Calculated properties

1. TaIrNi (P6<sub>3</sub>/mmc, No. 194): PBEsol heat of formation -0.5 eV/atom